Simulation summary

formula & space group & theory & result \\
\hline
BaBeAsH & No. 156 & r2SCAN & shear modulus (Hill average) 43.02 GPa; Young's modulus (Hill average) 103.1 GPa; elastic constant C11 118.4 GPa; elastic constant C12 25.19 GPa; elastic constant C13 31.12 GPa; elastic constant C33 102.3 GPa \\
MgCdSSe & Cm & PET-OMAD-S (machine-learned potential) & shear modulus (Hill average) 14.73 GPa; Young's modulus (Hill average) 40.41 GPa; highest zone-centre vibration of the computed cell 332.4 cm⁻¹; Poisson's ratio (Hill average) 0.371; longitudinal speed of sound in a polycrystal 4.213 km/s; transverse speed of sound in a polycrystal 1.905 km/s \\
stannite-type AZTS & - & r2SCAN & shear modulus (Hill average) 16.09 GPa; Young's modulus (Hill average) 44.44 GPa; elastic constant C11 72.28 GPa; elastic constant C12 55.56 GPa; elastic constant C13 54.56 GPa; elastic constant C33 87.77 GPa \\
Ag$_{8}$Al$_{3}$ & No. 12 & MACE-MPA-0 (machine-learned potential) & shear modulus (Hill average) 20.24 GPa; Young's modulus (Hill average) 56.27 GPa; Poisson's ratio (Hill average) 0.390; longitudinal speed of sound in a polycrystal 3.669 km/s; transverse speed of sound in a polycrystal 1.558 km/s; elastic Debye temperature 203.6 K \\
ordered Cd$_{0.75}$Zn$_{0.25}$S$_{0.75}$Te$_{0.25}$ & No. 156 & PET-OMAD-S+D3(BJ) (machine-learned potential) & shear modulus (Hill average) 14.73 GPa; Young's modulus (Hill average) 40.83 GPa; elastic constant C11 75.45 GPa; elastic constant C12 50.47 GPa; elastic constant C13 45.40 GPa; elastic constant C33 111.1 GPa \\
Fe4Co8Si3Ge & Pm-3m & PET-OMat-S (machine-learned potential) & shear modulus (Hill average) 65.68 GPa; Young's modulus (Hill average) 175.9 GPa; highest zone-centre vibration of the computed cell 325.1 cm⁻¹; energy of mixing from FeCo2Ge and FeCo2Si in the Fm-3m structure 0.740 meV/atom; Poisson's ratio (Hill average) 0.339; longitudinal speed of sound in a polycrystal 5.861 km/s \\
AuCuF6 & R-3 & PBEsol & shear modulus (Hill average) 18.99 GPa; Young's modulus (Hill average) 46.04 GPa; elastic constant C11 47.07 GPa; elastic constant C12 0.43 GPa; elastic constant C13 26.41 GPa; elastic constant C33 67.64 GPa \\
MgZrTiO$_{5}$ & No. 12 & PBEsol & shear modulus (Hill average) 61.32 GPa; Young's modulus (Hill average) 162.9 GPa; Poisson's ratio (Hill average) 0.328; longitudinal speed of sound in a polycrystal 7.654 km/s; transverse speed of sound in a polycrystal 3.870 km/s \\
Ba$_{2}$SeH$_{2}$ & No. 139 & LDA & shear modulus (Hill average) 21.90 GPa; Young's modulus (Hill average) 56.60 GPa; Poisson's ratio (Hill average) 0.292; longitudinal speed of sound in a polycrystal 3.769 km/s; transverse speed of sound in a polycrystal 2.042 km/s; elastic Debye temperature 240.4 K \\
Sc$_{3}$Ir$_{2}$NiSn$_{3}$ & No. 189 & PBEsol & shear modulus (Hill average) 66.69 GPa; Young's modulus (Hill average) 171.9 GPa; elastic constant C11 249.8 GPa; elastic constant C12 98.54 GPa; elastic constant C13 108.0 GPa; elastic constant C33 141.9 GPa \\
PbSn$_{2}$SSe$_{2}$ & No. 69 & r2SCAN & shear modulus (Hill average) 26.08 GPa; Young's modulus (Hill average) 67.38 GPa; elastic constant C11 94.96 GPa; elastic constant C12 54.52 GPa; elastic constant C13 13.49 GPa; elastic constant C33 133.2 GPa \\
ordered Sn$_{0.25}$Ge$_{0.75}$S$_{0.25}$Te$_{0.25}$Se$_{0.5}$ & No. 6 & PBEsol & shear modulus (Hill average) 28.07 GPa; Young's modulus (Hill average) 70.06 GPa; highest zone-centre vibration of the computed cell 196.9 cm⁻¹; Poisson's ratio (Hill average) 0.248; longitudinal speed of sound in a polycrystal 3.799 km/s; transverse speed of sound in a polycrystal 2.199 km/s \\